spinel CdCr2Se4 (Fd-3m) by BLYP => ion-clamped dielectric constant 12.5; vs experiment: electronic permittivity 11.3 (spinel, 80 K)
orthorhombic PbCsBr3 (Pnma) by B3LYP => ion-clamped dielectric constant 3.70
rock-salt RbCl by HSEsol => ion-clamped dielectric constant 2.27; vs experiment: electronic permittivity 2.2 (square of refractive index)
orthorhombic VCuLiO4 by PBE+U => ion-clamped dielectric constant 6.53
Ga2SrS4 (Fddd) by HSE06+D3 => ion-clamped dielectric constant 4.85
rock-salt NaBr (Fm-3m) by PBE0 => ion-clamped dielectric constant 2.69; vs experiment: electronic permittivity 2.6 (table mostly at 300 K)
Ni3B2O6 (Pnnm) by PBE+U => ion-clamped dielectric constant 3.86
Nb2Mn4O9 (P-3c1) by PBEsol => ion-clamped dielectric constant 9.16
VKO3 (Pbcm) by PBE+U => ion-clamped dielectric constant 3.14
BaN6 (P2_1/m) by PBE+D3 => ion-clamped dielectric constant 3.05
sellaite (MgF2) by revPBE => ion-clamped dielectric constant 1.98; vs experiment: electronic permittivity 1.9 (rutile)
VMg2BiO6 (Pnma) by r2SCAN => ion-clamped dielectric constant 3.77